Calculated properties

AsP3 in R3m, -1.5% biaxial strain in the (0001) plane / rev-vdW-DF2 (remark: doubtful: it relaxed to a cell whose proportions differ from the given one's by over 8%) / reflectivity R(λ = 589 nm) 39.09 % / refractive index at 589 nm 4.082 / imaginary refractive index (589 nm) 0.991 / refractive index at 193 nm 1.275 / imaginary refractive index (193 nm) 2.506
HIrS2 in Pmn21 / revPBE0 (remark: doubtful) / reflectivity R(λ = 589 nm) 28.12 % / refractive index at 589 nm 3.258 / imaginary refractive index (589 nm) 0.000
Cs5AuO2S in P4/mmm / r2SCAN meta-GGA / reflectivity R(λ = 589 nm) 12.09 % / refractive index at 589 nm 2.063 / imaginary refractive index (589 nm) 0.060 / refractive index at 193 nm 1.611 / imaginary refractive index (193 nm) 0.916
W5Mo7 in P2/m, +1% biaxial strain in the (001) plane / r2SCAN meta-GGA / reflectivity R(λ = 589 nm) 58.60 % / imaginary refractive index (589 nm) 3.698 / refractive index at 193 nm 1.135 / imaginary refractive index (193 nm) 3.380
MgCd3Se3Te in Pmm2, on the lattice of MgPb3Se3Te / DFT (PBEsol) (remark: doubtful: a control may not isolate what it is meant to, or may not be quite as described) / reflectivity R(λ = 589 nm) 38.71 % / refractive index at 589 nm 3.939 / imaginary refractive index (589 nm) 1.146 / refractive index at 193 nm 1.802 / imaginary refractive index (193 nm) 1.858
In2GaP2As in Immm / r2SCAN meta-GGA / reflectivity R(λ = 589 nm) 51.00 % / refractive index at 589 nm 4.870 / imaginary refractive index (589 nm) 2.302 / refractive index at 193 nm 1.036 / imaginary refractive index (193 nm) 1.835
Ti4N3 in I4/mmm, at 5 GPa / DFT (PBEsol) / reflectivity R(λ = 589 nm) 55.77 % / refractive index at 589 nm 2.697 / imaginary refractive index (589 nm) 3.275 / refractive index at 193 nm 2.020 / imaginary refractive index (193 nm) 1.806
ZrCuGe in P4/nmm / N12 / reflectivity R(λ = 589 nm) 49.92 % / refractive index at 589 nm 3.624 / imaginary refractive index (589 nm) 2.750 / refractive index at 193 nm 2.129 / imaginary refractive index (193 nm) 2.465